Calculated properties

At the transition-state theory on r2SCAN+rVV10 level, H2 adsorbed on a full inhibitor layer of HCOOH (bound by HCOOH → CHO2* + ½ H2; 7.6 per nm²) on clean Ru(0001) (1.57 nm² cell) (remark: this method missed its lab check on layers' densities and losses) shows an Arrhenius activation energy Ea,des for desorption of the intact molecule, T = 250 °C of 0.29 eV, a log10 of the prefactor of molecular desorption in s⁻¹ at 250 °C of 15.3, a log10 of the first-order rate constant for molecular desorption in s⁻¹ at 150 °C of 11.8, a log10 of the first-order rate constant for molecular desorption in s⁻¹ at 250 °C of 12.5 and a log10 of the first-order rate constant for molecular desorption in s⁻¹ at 350 °C of 12.9. At the r2SCAN-D4//ωB97X-D3(BJ) level, the gas-phase dissociative ionization e⁻ + Hf(MeCp)2Me → Hf(MeCp)2 + CH3⁺ + 2 e⁻ (remark: not checked against measurements; a ground state's spin is unsure) shows a reaction threshold energy from thermochemistry at 0 K of 13.21 eV. At the HSE06 on r2SCAN geometries level, an H atom (of a hydroxyl; nearest O at 0.989 and 1.73 Å; its O has Ga at 1.87 Å (which has 4 O), Zn at 2.00 Å (4 O)) at interstitial H (charge +1; as a hydroxyl; nearest metals Ga at 2.3 Å, Zn at 2.4 Å, Zn at 2.5 Å, Ga at 2.6 Å and Zn at 3.2 Å) in a-InGaZnO4 (cooling rate 3 K/ps) (remark: such values missed their lab check, which had only other elements; a learned potential made the glass) shows an electric quadrupole coupling constant C_Q of the ²H nucleus of 0.220 MHz and a quadrupolar asymmetry parameter ηQ of 0.09. At the HSE06 + transition-state theory with r2SCAN prefactors level, an O vacancy in amorphous In-Ga oxide (In:Ga = 3:1) (180-atom sample no. 2) (remark: a learned potential made the glass; not checked against measurements) shows a log₁₀ Dq (cm² s⁻¹), q = +2, at 100 °C of -23.9, a log₁₀ Dq (cm² s⁻¹), q = +2, at 200 °C of -19.0, a log₁₀ Dq (cm² s⁻¹), q = +2, at 300 °C of -15.8 and a log₁₀ Dq (cm² s⁻¹), q = +2, at 400 °C of -13.5. According to HSE, a germanium dangling bond back-bonded to three germanium atoms near the interface of HfO2 with Ge(001) (0.6 Å into the Ge from interface 2, the lower (001) face of Ge against HfO2) (remark: one site in one model; shallow levels aren't counted) has a stable charge state throughout the Ge band gap of -1 e. According to ωB97X-D3(BJ), gaseous BCl2(NH3)⁻ (singlet, in loosely held pieces, anion of: amminedichloroboron) has a d_min(B–Cl) of 1.898 Å and an interatomic distance d(B-N) of 3.249 Å. At the ωB97M-V//r2SCAN+rVV10 level, PH3 adsorbed at the bare (010) face of α-MoO3 (coverage 0.77 per nm², intact) (remark: not checked against measurements) shows an adsorbate binding energy Eb (more negative = stronger binding) of -0.79 eV. According to transition-state theory on r2SCAN+rVV10, tetrakis(ethylmethylamido)hafnium adsorbed on clean W(110) (1.13 nm² cell, gas at 10 Pa) (remark: crowded by its periodic images) has a log10 of the equilibrium fractional coverage by the intact molecule at 250 °C, ignoring reactions of 0.0. At the HSE06-D3(BJ)//r2SCAN+rVV10 level, the reaction Ta-O-H* + HfCl4 → Ta-O-HfCl3* + HCl (next cycle's ligand exchange; following O-H* + TaCl5 → O-TaCl4* + HCl and then O-TaCl4* + H2O → O-TaCl3(OH)* + HCl and then O-TaCl3(OH)* + H2O → O-TaCl2(OH)2* + HCl and then O-TaCl2(OH)2* + H2O → O-TaCl(OH)3* + HCl and then O-TaCl(OH)3* + H2O → O-Ta(OH)4* + HCl; the grafted Ta is bonded to one O and one OH of the surface) on α-cristobalite SiO2(101) with 4.9 single silanols per nm² (1.63 nm² cell) (remark: r2SCAN+rVV10 missed its lab check on barriers; a higher saddle may lie on the way) shows a surface reaction barrier from the adsorbed reactant, E_act of 1.13 eV, an ETS relative to separated reactants of -1.04 eV, a reverse barrier from the adsorbed products of 0.20 eV and an overall energy barrier including desorption (largest rise from any state to a later one) of 1.16 eV. According to ωB97M-V//ωB97X-D3(BJ), gaseous Ta(NtBu)(NEt2)2 (name: (tert-butylimido)bis(diethylamido)tantalum) has a cation relaxation energy (E_rearranged − E_neutral geometry) of -0.55 eV and an energy of the optimised anion relative to the vertically formed anion of -0.06 eV. According to HSE06 on r2SCAN geometries, an O atom (neighbours Ga at 1.80 Å (which has 4 O), Ga at 1.85 Å (4 O); 2.67 Å from the defect) at an O vacancy (charge +1; the missing O was bonded to 3 Ga; nearest metals Ga at 1.5 Å, Ga at 1.8 Å, Ga at 2.3 Å, Ga at 3.2 Å and Ga at 3.3 Å) in amorphous Ga2O3 (remark: not checked against measurements; a learned potential made the glass; this form is never the stable one in HSE06) has a one-third of the trace of the ¹⁷O hyperfine tensor of -33.9 MHz, a smallest-magnitude ¹⁷O A-tensor principal component of -12.2 MHz, a ¹⁷O hyperfine coupling Ayy (intermediate-magnitude principal value) of -12.9 MHz and a principal ¹⁷O HFCC (largest in magnitude) of -76.7 MHz. According to HSE06 on r2SCAN geometries, an O atom (bonded to 1 In and 3 Zn; 1.85 Å from the defect) at interstitial H (charge -1; as a hydroxyl; nearest metals Zn at 2.3 Å, Zn at 2.6 Å, Zn at 2.6 Å, Zn at 2.6 Å and Zn at 2.7 Å) in amorphous In-Zn oxide (In:Zn = 1:2) (remark: such values missed their lab check; a learned potential made the glass; it may ionize in a larger cell; metals trap two of the electrons, and in HSE06 such forms are almost never as stable as charge +1) has a ¹⁷O quadrupolar coupling constant C_Q of -1.35 MHz. At the r2SCAN+rVV10 level, a free-standing (001) film of 6 cation layers cut from anatase (I41/amd) TiO2 (2×2 cell, with 3 × (O replaced by NH) on each face per 57 Å² cell) (remark: not checked against measurements) shows an ECN of cation layer 1 from each surface, averaged over the two sides of 4.6, an ECN of cation layer 2 from each surface, averaged over the two sides of 5.9 and an ECN of cation layer 3 from each surface, averaged over the two sides of 6.0. According to ωB97X-D3(BJ), the gas-phase oxidative addition Rh(C2H4)Cp + HI → RhH(C2H4)CpI has a Rh Hirshfeld charge (product) of 0.33 e. According to HSE06+D3(BJ), a vacant O site near the amorphous HfO2/monolayer WSe2 interface (2.0 Å into the amorphous HfO2 from interface 2, at a site bonded to 3 Hf) (remark: one site in one model; the defect moves or rebonds away from this site) has a spin-only total magnetic moment of the supercell, charge state 0 of 0.00 μ_B and a smallest Hf-Hf interatomic distance across the vacant site (charge state 0) of 3.42 Å. At the PBE0-D3(BJ)//ωB97X-D3(BJ) level, gaseous IrMeF3⁻ (triplet, anion of: trifluoro(methyl)iridium) (remark: the singlet is spin-contaminated, so the true gap is probably about twice this) shows an electronic energy of the singlet state with respect to the triplet state of 0.38 eV.